tetragonal HfN₂Zr in #123, -3% biaxial strain in the (001) plane, other dimensions held | DFT-LDA | calculated band gap 0.00 eV
beta-InSe in P63/mmc | PET-OMAD-S+D3(BJ) (machine-learned potential) | energy of formation -0.43 eV per atom [measured: InSe (phase not stated): formation enthalpy -0.611 eV/atom (298 K, combustion calorimetry)]
tetragonal BrLaS₄Sc₂ in #123 | PET-MAD-S 1.6 (machine-learned potential) | bulk modulus 54 GPa
rhombohedral potassium chromium disulfide in #166 | r2SCAN meta-GGA | shear modulus (Hill average) 39.29 GPa | Young's modulus (Hill average) 97.12 GPa | elastic constant C11 125.2 GPa | elastic constant C12 31.34 GPa | elastic constant C13 33.01 GPa | elastic constant C33 107.7 GPa
tin(IV) selenide, ultrathin sheet | HSE06@PBE | electron affinity 5.05 eV
zinc-blende aluminum arsenide | mBJ | calculated smallest direct gap 2.660 eV [measured: smallest direct gap 3.1 eV]
tetragonal Cd₂SeTe in #115 | Stillinger-Weber (force field) | energy relative to the P3m1 structure -6.38 meV/atom
trigonal AgCo₆ in #164 | DFT (PBEsol) | density of states within about 0.4 eV of the Fermi level 0.909 states/eV per atom | spin polarisation near the Fermi level -53.05 % | largest spin moment on one atom 1.676 μB